Relaxed structures from a DFT study of a C dangling bond (backed by three Si, a C adatom over a second-layer C) near the interface of nitrided SiO2 on the polar faces of 4H-SiC

They can include metastable forms and reference structures, such as a clean host or a free molecule. Learned potentials proposed many of the starting structures, and made any amorphous part.

A reaction's end (C83H3N13O62Si122, charge +1, net moment 1 μB), relaxed in r2SCAN:
283
Lattice="11.0972 0 0 -0.4268 11.089 0 -0.4669 -0.38 26.8402" pbc="T T T"
C 7.988 0.7 0.547
C 2.028 2.057 0.717
C 3.287 7.285 0.695
C 0.209 7.945 0.688
C 10.131 2.937 0.8
C 6.343 6.511 0.756
N 5.007 1.374 0.928
C 1.217 5.054 0.868
N 8.376 8.783 0.891
N 5.408 9.563 0.87
N 2.451 10.246 0.946
N 10.545 10.967 0.902
N 7.097 3.604 0.977
N 4.196 4.281 0.977
N 9.252 5.82 1.011
Si 9.73 1.133 1.307
Si 5.029 7.849 1.277
Si 1.995 8.547 1.331
Si 10.048 9.285 1.295
Si 7.106 10.005 1.252
Si 1.578 0.322 1.359
Si 6.683 1.899 1.351
Si 3.759 2.585 1.361
Si 0.765 3.328 1.426
Si 8.779 4.132 1.432
Si 5.844 4.773 1.437
Si 2.947 5.511 1.426
Si 8.051 7.072 1.403
Si 4.141 10.754 1.36
Si -0.156 6.245 1.466
C 9.686 1.13 3.217
C 6.712 1.853 3.247
C 4.996 7.768 3.199
C 1.994 8.493 3.232
C 10.128 9.234 3.214
C 7.131 10.025 3.187
C 1.58 0.375 3.253
C 3.714 2.588 3.263
C 0.748 3.33 3.297
C 8.834 4.083 3.303
C 5.858 4.824 3.307
C 2.884 5.559 3.298
C -0.116 6.282 3.321
C 7.983 7.052 3.282
C 4.144 10.729 3.251
Si 8.84 10.483 3.843
Si 6.279 0.136 3.874
Si 3.289 0.866 3.888
Si 0.302 1.601 3.884
Si 8.409 2.349 3.888
Si 5.428 3.085 3.898
Si 2.455 3.824 3.913
Si 10.55 4.556 3.923
Si 7.56 5.323 3.921
Si 4.585 6.058 3.905
Si 1.593 6.781 3.906
Si 9.694 7.532 3.904
Si 6.702 8.292 3.855
Si 3.713 9.001 3.859
Si 0.725 9.735 3.87
C 6.28 0.134 5.781
C 3.293 0.869 5.789
C 0.303 1.603 5.783
C 8.414 2.347 5.788
C 5.432 3.088 5.793
C 2.449 3.829 5.804
C 10.552 4.563 5.809
C 7.561 5.317 5.808
C 4.581 6.056 5.799
C 1.591 6.784 5.802
C 9.694 7.529 5.797
C 6.699 8.276 5.769
C 3.715 8.999 5.772
C 0.731 9.733 5.775
C 8.84 10.477 5.757
Si 1.586 0.368 6.393
Si 9.692 1.108 6.39
Si 6.708 1.856 6.41
Si 3.728 2.595 6.41
Si 0.738 3.33 6.408
Si 8.837 4.077 6.407
Si 5.855 4.818 6.418
Si 2.876 5.556 6.417
Si -0.122 6.296 6.412
Si 7.982 7.044 6.412
Si 4.998 7.779 6.409
Si 2.012 8.508 6.41
Si 10.121 9.252 6.4
Si 7.131 9.992 6.395
Si 4.146 10.725 6.402
C 1.59 0.366 8.287
C 9.692 1.105 8.283
C 6.707 1.861 8.308
C 3.732 2.599 8.3
C 0.739 3.331 8.301
C 8.835 4.082 8.291
C 5.854 4.816 8.314
C 2.875 5.554 8.309
C -0.124 6.297 8.302
C 7.986 7.039 8.312
C 4.997 7.772 8.306
C 2.011 8.507 8.313
C 10.123 9.252 8.3
C 7.13 9.988 8.296
C 4.146 10.725 8.307
Si -0.114 -0.115 8.912
Si 7.981 0.622 8.916
Si 4.999 1.364 8.936
Si 2.034 2.085 8.895
Si 10.104 2.839 8.878
Si 7.138 3.59 8.937
Si 4.152 4.323 8.947
Si 1.164 5.076 8.912
Si 9.27 5.801 8.933
Si 6.276 6.543 8.939
Si 3.293 7.277 8.945
Si 0.299 8.017 8.94
Si 8.415 8.766 8.93
Si 5.423 9.489 8.936
Si 2.44 10.228 8.933
C -0.108 -0.108 10.825
C 7.973 0.622 10.819
C 4.994 1.367 10.841
C 2.042 2.075 10.782
C 10.101 2.833 10.754
C 7.151 3.596 10.843
C 1.164 5.077 10.806
C 9.276 5.799 10.841
C 6.279 6.543 10.84
C 8.417 8.774 10.83
C 5.415 9.48 10.842
C 4.156 4.326 10.859
C 3.285 7.271 10.851
C 0.289 8.015 10.851
C 2.44 10.216 10.853
Si 0.732 3.317 11.241
Si 1.608 0.366 11.433
Si 9.684 1.119 11.376
Si 6.702 1.875 11.445
Si 7.991 7.045 11.439
Si 7.116 9.986 11.449
Si 3.718 2.606 11.473
Si 8.872 4.072 11.459
Si 5.875 4.823 11.483
Si 2.865 5.55 11.482
Si -0.122 6.286 11.489
Si 4.989 7.749 11.489
Si 1.993 8.485 11.48
Si 10.12 9.266 11.465
Si 4.151 10.725 11.461
C 0.732 3.268 13.05
C 9.683 1.12 13.299
C 6.7 1.885 13.316
C 8 7.058 13.305
C 7.099 9.996 13.338
C 3.703 2.624 13.394
C 8.924 4.062 13.402
C 5.915 4.834 13.399
C 2.849 5.532 13.394
C -0.12 6.28 13.427
C 4.971 7.726 13.415
C 1.98 8.479 13.365
C 10.115 9.305 13.376
C 4.14 10.718 13.354
C 1.615 0.362 13.479
Si 0.306 1.613 13.6
Si 8.41 2.366 13.938
Si 2.298 3.813 13.929
Si 7.661 5.342 13.947
Si 3.69 8.985 13.935
Si 8.783 10.503 13.945
Si 6.26 0.16 13.955
Si 3.354 0.896 14.016
Si 5.447 3.133 14.009
Si -0.366 4.475 13.968
Si 9.674 7.587 13.963
Si 6.695 8.257 13.978
Si 4.565 5.972 14.055
Si 1.58 6.741 14.088
Si 0.722 9.697 14.07
C 0.96 3.933 15.298
H 6.707 8.257 15.458
O 3.64 0.975 15.639
O 8.43 2.168 15.568
O 7.934 5.486 15.56
O 3.491 8.951 15.556
O 8.555 10.727 15.571
N 6.306 0.412 15.695
O 4.537 5.67 15.69
N 9.501 7.807 15.67
N 5.394 3.106 15.765
N 0.746 9.441 15.814
N 1.627 6.815 15.861
Si 7.93 0.74 16.207
Si 5.064 1.468 16.311
H 0.883 3.579 16.326
Si 2.143 8.448 16.311
Si 8.953 6.374 16.459
Si 5.013 4.503 16.746
O 10.312 5.492 16.742
Si -0.617 8.805 16.705
Si 0.6 6.274 17.187
O 6.12 5.196 17.713
O 0.041 7.716 17.721
O 7.92 0.858 17.78
O 3.916 3.93 17.832
O 8.173 6.857 17.755
O 2.61 8.424 17.832
O 9.774 9.73 17.822
O 4.904 1.518 17.921
Si 6.847 6.38 18.542
O 1.153 5.669 18.605
O 5.898 7.681 18.716
Si 3.991 2.592 18.766
O 0.25 0.692 18.853
O 2.503 1.999 18.955
Si 10.002 10.489 19.233
Si 7.609 0.381 19.291
O 2.037 10.432 19.332
O 6.003 10.351 19.327
Si 2.451 8.87 19.368
Si 1.706 0.757 19.573
O 8.981 -0.27 19.795
Si 5.505 8.855 19.767
O 7.434 5.823 19.93
Si 0.676 6.381 20.033
O 3.917 8.815 20.03
O 7.412 1.739 20.137
O 10.135 6.221 20.107
O 1.414 7.846 20.089
O 4.618 2.805 20.226
O -0.377 9.823 20.562
Si 8.8 5.526 20.752
O 8.92 3.898 20.857
O 1.432 0.866 21.178
O 6.214 8.46 21.155
Si 7.915 2.716 21.343
O 1.189 5.657 21.39
Si 5.125 2.616 21.75
Si 0.211 10.681 21.837
O 6.542 3.39 21.901
O 5.439 1.073 22.158
O 8.569 6.142 22.217
O 7.591 10.432 22.165
O 8.647 1.843 22.499
Si 6.604 9.212 22.517
O 10.524 0.057 22.773
O 3.98 3.119 22.756
O 1.26 9.905 22.799
Si 8.968 0.335 23.004
Si 1.294 5.783 22.997
O 5.31 9.812 23.269
O 2.351 6.92 23.443
Si 5.276 0.242 23.54
O 1.828 4.372 23.547
Si 7.728 6.611 23.494
O 7.34 8.165 23.457
O 6.394 5.706 23.664
O -0.099 6.13 23.73
O 3.714 0.229 23.869
Si 3.181 3.663 24.041
Si 2.035 10.356 24.159
O 8.62 0.017 24.571
O 4.591 7.318 24.706
O 6.134 0.877 24.783
O 4.196 4.681 24.784
Si 5.296 5.86 24.83
O 8.634 6.528 24.81
Si 2.993 7.522 24.79
O 2.573 9.057 24.932
O 1.503 0.127 25.128
O 2.646 2.535 25.072
Si 10.126 6.05 25.092
O -0.056 2.155 25.209
O 8.267 2.372 25.352
Si 7.598 0.87 25.511
O 9.988 4.469 25.464
Si 1.422 1.65 25.678
Si 9.734 2.911 25.819
O 2.522 6.7 26.12
O -0.288 7.143 26.12
O 6.134 5.854 26.209
H 0.795 4.68 26.618

A reaction's end (C83H3N13O62Si122, charge +1, net moment 1 μB), relaxed in r2SCAN:
283
Lattice="11.0972 0 0 -0.4268 11.089 0 -0.4669 -0.38 26.8402" pbc="T T T"
C 7.979 0.71 0.533
C 2.016 2.067 0.712
C 6.333 6.527 0.749
C 3.278 7.296 0.685
C 0.201 7.958 0.677
C 10.121 2.949 0.789
N 4.996 1.388 0.913
C 1.207 5.067 0.858
N 8.365 8.796 0.879
N 5.396 9.576 0.858
N 2.44 10.26 0.935
N 10.534 10.981 0.891
N 7.085 3.619 0.962
N 4.183 4.294 0.967
N 9.242 5.835 1
Si 7.095 10.018 1.241
Si 9.72 1.145 1.297
Si 6.672 1.913 1.334
Si 5.018 7.863 1.268
Si 1.985 8.56 1.319
Si 10.037 9.299 1.283
Si 4.13 10.768 1.348
Si 1.567 0.334 1.351
Si 3.748 2.598 1.351
Si 0.754 3.341 1.416
Si 8.767 4.146 1.417
Si 5.832 4.788 1.425
Si 2.936 5.524 1.417
Si 8.04 7.087 1.394
Si -0.167 6.26 1.455
C 1.567 0.389 3.243
C 9.673 1.145 3.205
C 6.699 1.868 3.231
C 4.983 7.784 3.19
C 1.983 8.508 3.221
C 10.115 9.25 3.203
C 7.118 10.04 3.176
C 4.132 10.745 3.24
C 3.703 2.603 3.252
C 0.735 3.345 3.287
C 8.82 4.1 3.289
C 5.845 4.84 3.296
C 2.872 5.574 3.288
C -0.129 6.298 3.309
C 7.97 7.068 3.272
Si 6.688 8.309 3.846
Si 3.701 9.017 3.849
Si 8.826 10.499 3.832
Si 6.267 0.152 3.862
Si 3.277 0.881 3.877
Si 0.289 1.616 3.872
Si 8.395 2.365 3.874
Si 5.416 3.101 3.885
Si 2.443 3.84 3.902
Si 10.535 4.573 3.909
Si 7.546 5.34 3.91
Si 4.572 6.075 3.895
Si 1.581 6.797 3.895
Si 9.68 7.548 3.892
Si 0.711 9.75 3.859
C 8.823 10.494 5.746
C 6.265 0.15 5.77
C 3.28 0.886 5.777
C 0.287 1.621 5.769
C 8.397 2.366 5.773
C 5.42 3.107 5.779
C 2.435 3.847 5.792
C 10.534 4.583 5.793
C 7.545 5.336 5.798
C 4.566 6.077 5.79
C 1.575 6.802 5.791
C 9.676 7.546 5.783
C 6.682 8.295 5.762
C 3.7 9.017 5.763
C 0.715 9.75 5.763
Si 1.571 0.386 6.379
Si 9.674 1.128 6.374
Si 6.692 1.872 6.399
Si 3.717 2.612 6.394
Si 0.72 3.351 6.389
Si 8.821 4.096 6.395
Si 5.838 4.837 6.407
Si 2.861 5.576 6.407
Si -0.139 6.316 6.398
Si 7.966 7.063 6.402
Si 4.982 7.799 6.404
Si 1.996 8.525 6.399
Si 10.104 9.268 6.386
Si 7.115 10.011 6.391
Si 4.132 10.743 6.392
C 1.572 0.388 8.273
C 9.671 1.129 8.262
C 6.688 1.876 8.298
C 3.722 2.618 8.281
C 0.718 3.359 8.276
C 8.816 4.1 8.28
C 5.833 4.837 8.304
C 2.86 5.576 8.301
C -0.143 6.322 8.289
C 7.966 7.061 8.304
C 4.978 7.796 8.306
C 1.992 8.525 8.303
C 10.103 9.268 8.282
C 7.113 10.008 8.296
C 4.131 10.743 8.297
Si -0.146 -0.097 8.883
Si 7.968 0.644 8.917
Si 4.982 1.378 8.928
Si 2.016 2.12 8.859
Si 10.091 2.857 8.865
Si 7.113 3.605 8.917
Si 4.131 4.339 8.937
Si 1.146 5.102 8.893
Si 9.251 5.823 8.915
Si 6.257 6.564 8.932
Si 3.274 7.3 8.944
Si 0.281 8.043 8.929
Si 8.399 8.788 8.928
Si 5.405 9.513 8.942
Si 2.427 10.245 8.918
C 2.022 2.136 10.735
C 10.091 2.857 10.741
C -0.154 -0.094 10.782
C 7.968 0.649 10.821
C 4.975 1.377 10.841
C 7.117 3.608 10.817
C 1.143 5.11 10.784
C 9.254 5.821 10.824
C 6.257 6.563 10.836
C 0.27 8.044 10.847
C 8.404 8.796 10.836
C 2.422 10.239 10.838
C 4.131 4.337 10.859
C 3.262 7.299 10.861
C 5.395 9.509 10.86
Si 0.713 3.36 11.235
Si 1.559 0.421 11.301
Si 9.688 1.148 11.403
Si 6.686 1.885 11.437
Si 8.836 4.083 11.402
Si 7.971 7.067 11.431
Si 3.697 2.604 11.465
Si 5.849 4.839 11.465
Si 2.841 5.57 11.466
Si -0.14 6.314 11.456
Si 4.971 7.773 11.493
Si 1.965 8.521 11.496
Si 10.113 9.295 11.474
Si 7.106 10.015 11.455
Si 4.117 10.747 11.489
C 0.767 3.286 13.021
C 9.714 1.157 13.299
C 6.69 1.892 13.315
C 8.864 4.061 13.321
C 7.983 7.071 13.303
C 3.696 2.59 13.407
C 5.887 4.842 13.38
C 2.833 5.543 13.4
C -0.141 6.296 13.407
C 4.958 7.742 13.423
C 1.949 8.507 13.398
C 10.124 9.327 13.407
C 7.103 10.021 13.352
C 4.101 10.732 13.408
Si 2.351 3.801 13.85
Si 10.59 4.523 13.833
Si 0.309 1.702 13.898
Si 8.413 2.361 13.922
Si 7.627 5.347 13.916
Si 8.803 10.544 13.949
Si 6.261 0.174 13.979
Si 5.453 3.139 14.011
Si 9.65 7.602 13.973
Si 6.686 8.278 13.982
Si 3.666 8.986 13.969
Si 4.56 5.988 14.058
Si 1.555 6.73 14.098
Si 3.352 0.903 14.189
Si 0.701 9.695 14.225
C 1.545 0.442 14.422
C 0.672 3.399 14.71
H 1.501 0.512 15.524
O 7.928 5.413 15.528
H 6.705 8.267 15.463
O 8.468 2.196 15.557
O 3.462 8.891 15.591
O 8.636 10.742 15.588
N 6.398 0.428 15.717
O 4.544 5.679 15.691
N 9.489 7.713 15.688
O 3.802 1.024 15.764
N 5.475 3.145 15.764
N 1.637 6.682 15.874
N 0.727 9.25 15.929
Si 8.018 0.761 16.214
Si 5.223 1.521 16.372
Si 8.991 6.238 16.431
Si 2.147 8.306 16.354
O 10.364 5.336 16.636
Si 5.027 4.514 16.747
Si 10.456 8.65 16.784
Si 0.608 6.127 17.194
O 6.113 5.194 17.737
O 8.006 0.883 17.789
O 3.918 3.91 17.807
O 8.277 6.673 17.778
O -0.009 7.526 17.774
O 2.634 8.235 17.864
O 9.738 9.58 17.891
O 5.1 1.599 17.984
O 1.153 5.539 18.624
Si 6.903 6.342 18.552
O 6.033 7.702 18.667
O 0.344 0.555 18.773
Si 4.049 2.592 18.768
O 2.612 1.871 18.899
Si 10.037 10.424 19.238
Si 7.665 0.398 19.294
O 2.108 10.315 19.324
O 6.074 10.347 19.314
Si 2.516 8.754 19.38
Si 1.786 0.65 19.522
Si 5.592 8.84 19.739
O 9.053 -0.211 19.814
O 7.433 5.806 19.969
Si 0.692 6.301 20.039
O 4.003 8.733 19.998
O 7.419 1.741 20.148
O 10.15 6.185 20.131
O 1.467 7.75 20.111
O 4.596 2.872 20.248
O -0.353 9.765 20.573
Si 8.809 5.513 20.78
O 8.929 3.888 20.888
O 1.477 0.808 21.117
O 6.294 8.446 21.129
Si 7.918 2.708 21.364
O 1.193 5.581 21.405
Si 5.118 2.636 21.76
Si 0.239 10.658 21.822
O 6.547 3.385 21.922
O 5.415 1.081 22.133
O 8.579 6.148 22.236
O 7.625 10.424 22.169
O 8.652 1.836 22.515
Si 6.628 9.207 22.501
O 10.556 0.075 22.746
O 3.981 3.131 22.777
O 1.276 9.894 22.802
Si 8.999 0.331 23.005
Si 1.29 5.764 23.007
O 5.306 9.808 23.201
O 2.343 6.915 23.431
Si 5.279 0.233 23.509
Si 7.726 6.614 23.505
O 7.33 8.167 23.473
O 1.824 4.37 23.599
O 6.394 5.706 23.663
O -0.105 6.131 23.726
O 3.725 0.218 23.875
Si 3.186 3.664 24.067
Si 2.041 10.353 24.164
O 8.658 0.014 24.574
O 6.158 0.852 24.744
O 4.583 7.319 24.687
O 4.204 4.681 24.805
Si 5.296 5.867 24.828
O 8.63 6.536 24.822
Si 2.985 7.518 24.78
O 2.568 9.052 24.938
O 1.503 0.129 25.122
O 2.659 2.523 25.086
Si 10.123 6.055 25.089
O -0.056 2.161 25.2
O 8.266 2.372 25.338
Si 7.61 0.864 25.494
O 9.982 4.473 25.455
Si 1.419 1.651 25.676
Si 9.731 2.915 25.808
O 2.521 6.694 26.111
O -0.287 7.152 26.111
O 6.137 5.881 26.203
H 0.787 4.692 26.608

A reaction's end (C83H3N13O62Si122, charge +1, net moment 1 μB), relaxed in HSE06:
283
Lattice="11.0972 0 0 -0.4268 11.089 0 -0.4669 -0.38 26.8402" pbc="T T T"
C 7.992 0.698 0.562
C 2.034 2.058 0.732
C 3.29 7.288 0.705
C 0.206 7.94 0.695
C 10.133 2.936 0.822
C 6.34 6.513 0.765
C 1.218 5.054 0.888
N 8.377 8.782 0.914
N 5.409 9.562 0.895
N 10.547 10.966 0.924
N 5.01 1.373 0.953
N 7.099 3.604 1
N 4.198 4.28 1.001
N 9.25 5.818 1.035
N 2.453 10.245 0.967
Si 9.733 1.13 1.326
Si 5.029 7.849 1.3
Si 1.994 8.545 1.347
Si 10.049 9.283 1.313
Si 7.107 10.004 1.272
Si 1.581 0.321 1.375
Si 6.686 1.898 1.369
Si 3.763 2.585 1.383
Si 0.769 3.327 1.444
Si 2.949 5.513 1.443
Si 8.049 7.072 1.42
Si 4.142 10.754 1.383
Si 8.779 4.131 1.453
Si 5.846 4.774 1.455
Si -0.158 6.244 1.484
C 9.687 1.129 3.232
C 4.996 7.768 3.216
C 1.994 8.492 3.245
C 10.129 9.233 3.228
C 7.132 10.025 3.202
C 1.581 0.375 3.267
C 6.714 1.852 3.261
C 3.716 2.587 3.279
C 0.749 3.329 3.313
C 8.835 4.083 3.321
C 5.859 4.824 3.323
C 2.885 5.56 3.313
C -0.117 6.282 3.337
C 7.981 7.051 3.296
C 4.145 10.729 3.269
Si 6.28 0.136 3.887
Si 3.29 0.865 3.902
Si 0.303 1.6 3.896
Si 8.41 2.348 3.901
Si 5.429 3.085 3.909
Si 2.457 3.825 3.925
Si 10.551 4.555 3.934
Si 7.56 5.323 3.934
Si 4.585 6.058 3.917
Si 1.593 6.781 3.918
Si 9.693 7.532 3.915
Si 6.701 8.293 3.868
Si 3.712 9.001 3.871
Si 0.725 9.735 3.881
Si 8.841 10.482 3.854
C 6.28 0.133 5.79
C 3.293 0.869 5.798
C 0.303 1.603 5.792
C 8.414 2.346 5.797
C 5.433 3.088 5.801
C 2.449 3.828 5.812
C 10.552 4.562 5.817
C 7.561 5.317 5.817
C 4.581 6.056 5.808
C 1.59 6.784 5.81
C 9.693 7.529 5.805
C 6.698 8.276 5.777
C 3.715 8.999 5.78
C 0.731 9.733 5.782
C 8.84 10.476 5.764
Si 1.586 0.367 6.398
Si 9.692 1.107 6.395
Si 6.708 1.856 6.415
Si 3.729 2.594 6.415
Si 0.739 3.329 6.413
Si 8.837 4.077 6.412
Si 5.855 4.818 6.423
Si 2.876 5.556 6.422
Si -0.122 6.295 6.416
Si 7.982 7.044 6.417
Si 4.998 7.779 6.415
Si 2.012 8.508 6.416
Si 10.121 9.251 6.405
Si 7.131 9.992 6.401
Si 4.146 10.724 6.408
C 1.59 0.365 8.289
C 9.691 1.104 8.285
C 6.706 1.861 8.31
C 3.732 2.599 8.302
C 0.738 3.33 8.305
C 8.834 4.082 8.293
C 5.853 4.815 8.316
C 2.875 5.554 8.311
C -0.125 6.297 8.303
C 7.985 7.039 8.314
C 4.997 7.772 8.308
C 2.01 8.506 8.315
C 10.122 9.252 8.302
C 7.129 9.987 8.298
C 4.145 10.724 8.31
Si -0.115 -0.116 8.912
Si 7.98 0.622 8.915
Si 4.998 1.363 8.935
Si 2.034 2.083 8.893
Si 10.103 2.838 8.876
Si 7.137 3.59 8.936
Si 4.151 4.322 8.947
Si 1.164 5.077 8.91
Si 9.27 5.801 8.932
Si 6.275 6.542 8.938
Si 3.293 7.276 8.944
Si 0.298 8.017 8.939
Si 8.414 8.766 8.928
Si 5.422 9.489 8.935
Si 2.439 10.227 8.933
C 10.098 2.833 10.748
C -0.108 -0.108 10.821
C 7.97 0.622 10.814
C 4.992 1.367 10.837
C 2.042 2.073 10.778
C 7.15 3.596 10.838
C 1.163 5.077 10.801
C 9.275 5.799 10.836
C 6.278 6.542 10.836
C 3.284 7.27 10.846
C 0.287 8.015 10.846
C 8.416 8.775 10.824
C 5.413 9.479 10.838
C 2.439 10.214 10.848
C 4.156 4.326 10.856
Si 0.731 3.317 11.229
Si 1.608 0.364 11.426
Si 9.68 1.119 11.366
Si 6.7 1.875 11.436
Si 7.99 7.045 11.429
Si 7.114 9.986 11.44
Si 3.717 2.607 11.466
Si 8.872 4.071 11.452
Si 5.874 4.822 11.476
Si 2.863 5.55 11.475
Si -0.123 6.286 11.481
Si 4.988 7.748 11.483
Si 1.991 8.483 11.472
Si 10.118 9.267 11.457
Si 4.15 10.724 11.453
C 0.73 3.267 13.036
C 9.681 1.119 13.287
C 6.697 1.886 13.305
C 7.999 7.06 13.293
C 7.095 9.997 13.325
C 4.137 10.717 13.343
C 3.7 2.627 13.384
C 8.926 4.061 13.39
C 5.915 4.833 13.39
C 2.847 5.531 13.383
C -0.123 6.281 13.414
C 4.969 7.723 13.405
C 1.977 8.475 13.354
C 10.112 9.306 13.365
C 1.613 0.361 13.464
Si 0.304 1.609 13.568
Si 6.257 0.162 13.941
Si 8.409 2.365 13.923
Si 2.294 3.814 13.912
Si 7.663 5.343 13.933
Si 9.673 7.587 13.95
Si 3.686 8.982 13.922
Si 8.778 10.504 13.931
Si 3.353 0.897 14
Si 5.443 3.133 13.999
Si -0.367 4.477 13.95
Si 4.564 5.968 14.044
Si 6.693 8.257 13.962
Si 1.576 6.737 14.077
Si 0.72 9.694 14.053
C 0.956 3.94 15.276
H 6.708 8.261 15.441
O 7.943 5.488 15.541
O 3.484 8.945 15.539
O 3.64 0.978 15.619
O 8.428 2.168 15.551
O 8.546 10.73 15.554
N 6.302 0.419 15.677
O 4.533 5.66 15.676
N 9.502 7.808 15.656
N 5.389 3.107 15.753
N 1.622 6.812 15.849
N 0.743 9.437 15.791
Si 7.924 0.744 16.187
Si 5.06 1.471 16.293
H 0.884 3.61 16.311
Si 2.134 8.445 16.289
Si 8.956 6.375 16.442
Si 5.014 4.502 16.737
O 10.313 5.492 16.724
Si -0.614 8.803 16.687
Si 0.596 6.274 17.174
O 6.119 5.201 17.697
O 8.171 6.853 17.735
O 0.038 7.714 17.702
O 7.912 0.859 17.759
O 3.929 3.928 17.832
O 2.594 8.437 17.81
O 9.804 9.738 17.807
O 4.897 1.516 17.901
Si 6.852 6.377 18.53
O 1.143 5.672 18.595
O 5.907 7.676 18.716
O 0.244 0.705 18.85
Si 3.99 2.584 18.755
O 2.501 1.995 18.934
Si 10.008 10.495 19.221
Si 7.608 0.371 19.265
Si 2.442 8.873 19.346
O 6.002 10.346 19.299
O 2.025 10.433 19.326
Si 1.702 0.761 19.563
Si 5.501 8.856 19.751
O 8.548 10.798 19.76
O 7.445 5.82 19.913
Si 0.673 6.383 20.025
O 3.912 8.816 19.996
O 7.417 1.72 20.122
O 10.136 6.21 20.109
O 1.408 7.849 20.067
O 4.604 2.772 20.223
O -0.378 9.848 20.562
Si 8.801 5.51 20.742
O 8.915 3.882 20.831
O 6.194 8.484 21.149
O 1.436 0.882 21.165
Si 7.91 2.704 21.323
O 1.187 5.68 21.392
Si 5.122 2.606 21.744
Si 0.213 10.707 21.833
O 6.538 3.385 21.868
O 5.447 1.075 22.177
O 8.565 6.102 22.214
O 7.622 10.417 22.16
O 8.63 1.841 22.49
Si 6.618 9.213 22.509
O 10.53 0.09 22.768
O 3.991 3.118 22.756
O 1.258 9.937 22.801
Si 8.97 0.341 23.001
Si 1.294 5.781 22.998
O 5.346 9.823 23.286
O 7.353 8.146 23.423
O 1.84 4.367 23.519
Si 7.734 6.595 23.488
O 2.342 6.916 23.46
Si 5.293 0.243 23.558
O 6.4 5.702 23.686
O -0.09 6.111 23.752
O 3.732 0.216 23.885
Si 3.186 3.665 24.034
Si 2.037 10.365 24.163
O 8.619 0.024 24.566
O 4.584 7.318 24.695
O 6.142 0.879 24.802
O 4.194 4.686 24.779
Si 5.292 5.865 24.838
O 8.644 6.53 24.802
Si 2.989 7.525 24.799
O 2.555 9.055 24.928
O 1.517 0.142 25.137
O 2.646 2.548 25.073
Si 10.129 6.048 25.107
O -0.046 2.168 25.235
O 8.28 2.367 25.373
Si 7.607 0.869 25.523
O 9.983 4.473 25.495
Si 1.432 1.66 25.692
Si 9.741 2.913 25.844
O 2.541 6.718 26.143
O -0.298 7.137 26.144
O 6.105 5.868 26.227
H 0.789 4.68 26.639
